Computed values

Bi$_{13}$Tm$_{3}$O$_{24}$ [R3], (0001) face by r2SCAN meta-GGA -> surface energy 0.6 J/m2
Bi$_{2}$Gd$_{8}$O$_{15}$ [P-3m1] by HSE06 hybrid DFT -> calculated band gap 3.5 eV
monazite-type VLaO$_{4}$, (011) face by r2SCAN meta-GGA -> surface energy 0.5 J/m2
NaSi6N4 [Cc] by r2SCAN meta-GGA -> calculated band gap 1.1 eV
CsYSe2 [P63/mmc] by the study of doping limits (r2SCAN, against HSE06's band edges) -> p-type doping limit above the valence-band top -0.35 eV, n-type doping limit below the conduction-band bottom -0.82 eV
4H-GaAs [P63mc], interstitial H by r2SCAN meta-GGA -> binding energy of one added H atom -1.92 eV, change of the cell's net moment with one H atom added 0.00 μB
Mo$_{16}$Mg$_{8}$O$_{31}$F [Cm] by r2SCAN+U -> shear modulus 45 GPa, Young's modulus 122 GPa
VTi$_{2}$B$_{8}$ [C2/m] by r2SCAN meta-GGA -> formation energy -0.8 eV/atom
Cu$_{2}$S [I4$_{1}$32] by HSE06 hybrid DFT -> calculated band gap 0.9 eV; vs observed: Cu2S (chalcocite, P21/c): band gap = 1.2 eV (direct)
InPb$_{3}$Te$_{4}$ [Pm-3m] by r2SCAN meta-GGA -> volume 34 Å³/atom
Sc$_{3}$KO$_{5}$ [Cmcm], (110) face by r2SCAN+rVV10 -> surface energy 1.3 J/m2
W$_{3}$MnLi$_{2}$O$_{12}$ [P2/c], element: O by r2SCAN+U -> energy of a vacancy of O in a face 0.18 eV
TaTiN$_{2}$ [P6$_{3}$/mmc] by r2SCAN meta-GGA (remark: the magnetic order is undecided) -> net magnetic moment 0.1 μB/atom
Bi$_{4}$Rh [Im-3m] by r2SCAN meta-GGA -> calculated band gap 0.0 eV; vs observed: Bi4Rh (hexagonal): band gap = 0 eV (a metal, no gap)
AlNiSc [Pnma] by r2SCAN meta-GGA -> bulk modulus 117 GPa
BiMn$_{2}$ [Cmcm] by r2SCAN meta-GGA -> density 7.89 g/cm³, energy above competing phases 135 meV/atom, cohesive energy 2.81 eV/atom, states at Fermi level 0.43 per eV per atom